At the DFT-PBEsol level, the (110) surface plane of B11 TiAg (8.1 Å thick) shows a specific surface energy of 1.83 J/m2.

At the DFT-PBE level, the (101) surface plane of tetragonal WSi₂ in #139 (14.9 Å thick) shows a specific surface energy of 2.11 J/m2.

At the MACE-MPA-0 (machine-learned potential) level, the (11-20) surface of MgCd2ZnO4 in P3m1 (6.8 Å film) shows a specific surface energy of 0.73 J/m2.

According to DFT (LDA), the (001) surface plane of C49 ZrSi₂ (5.5 Å thick) (remark: doubtful: it includes the strain energy of another functional's geometry) has a specific surface energy of 1.93 J/m2.

According to PET-OMat-S (machine-learned potential), the (100) surface plane of PbFCl-type ZrOS (19.9 Å thick) has a specific surface energy of 0.75 J/m2.

At the DFT-PBEsol level, the (010) surface plane of niobium tungsten molybdenum carbide (NbWMoC₃) in #38 (4.4 Å thick) (remark: doubtful: it includes the strain energy of another functional's geometry) shows a specific surface energy of 3.50 J/m2.

At the PET-MAD-S 1.6 (machine-learned potential) level, the (112̄0) surface plane of bismuth yttrium oxide (BiYO₃) in #156 (5.6 Å thick) shows a specific surface energy of 0.79 J/m2.

At the PW91 level, the (111) surface plane of ceria (CeO₂) (12.5 Å thick) (remark: doubtful: it includes the strain energy of another functional's geometry) shows a specific surface energy of 0.61 J/m2. Experiment gives CeO2 (Fm-3m) a mean surface energy of 1.16 J/m² (surface enthalpy, anhydrous surface, averaged over facets, calorimetry on nanoparticles).

At the DFT-r2SCAN level, the (100) surface plane of TiGeSi in #43 (3.7 Å thick) (remark: doubtful: it includes the strain energy of another functional's geometry) shows a specific surface energy of 1.61 J/m2.

According to DFT-PBEsol, the (112̄0) surface plane of α-LiAlO₂ in #166 (9.8 Å thick) has a specific surface energy of 2.20 J/m2.

According to DFT-PBE, the (101̄1) surface plane of trigonal GeSb₂Te₄ (7.5 Å thick) has a specific surface energy of 0.21 J/m2.

At the DFT-PBEsol level, the (110) surface plane of B1 NbC (6.3 Å thick) shows a specific surface energy of 3.40 J/m2. As measured, NbC (Fm-3m) has a mean surface energy of 2.35 J/m².